{"formula": "BaMg₂Sb₂", "sg": "I4/mmm, no. 139", "case": "neutral Sb monovacancy, 45-atom cell", "xc": "r2SCANh", "calculated largest Eg near the Fermi energy [eV]": 0.722, "net spin magnetic moment per cell [μB]": 1, "maximum local spin moment [μB]": 0.014}
{"formula": "ScAgP₂O₇", "sg": "C2, no. 5", "xc": "HSE06 hybrid DFT", "calculated largest Eg near the Fermi energy [eV]": 4.875, "calculated HOMO-LUMO gap [eV]": 4.875}
{"formula": "Cd₆ZnSe₃Te₄", "sg": "P1, no. 1", "case": "neutral Te self-interstitial, 28-atom cell", "xc": "M06-SX", "calculated largest Eg near the Fermi energy [eV]": 1.294, "calculated HOMO-LUMO gap [eV]": 1.294}
{"formula": "MgZn5S5Te", "sg": "P3m1", "case": "neutral Zn interstitial, 48-atom cell", "xc": "DD-RSH-CAM", "calculated largest Eg near the Fermi energy [eV]": 1.272, "calculated HOMO-LUMO gap [eV]": 1.272}